Calculations on the Ga_{Al}-N_{i} complex in AlN (charge +2, spin 1/2, about C1 symmetry, nucleus: Al with 5 N at 1.85 to 2.27 Å, 1.94 Å from the atom with the most spin) with DD-PBE0 on HSE06 geometries (remark: the isotropic part lacks core polarization) yield an a_iso(²⁷Al) of 4.00 MHz and a ²⁷Al anisotropic hyperfine constant b (A∥ = a + 2b) of 3.48 MHz.

With PBEsol on HSE06 geometries, we obtain for the Mg_{Al}-N_{O} complex in α-Al2O3 (charge 0, spin 1, about C1 symmetry, nucleus: Al with 5 O at 1.83 to 1.96 Å and 1 N at 1.93 Å, 1.93 Å from the atom with the most spin) (remark: the isotropic part lacks core polarization) an a_iso(²⁷Al) of -16.0 MHz and a ²⁷Al anisotropic hyperfine constant b (A∥ = a + 2b) of 1.78 MHz.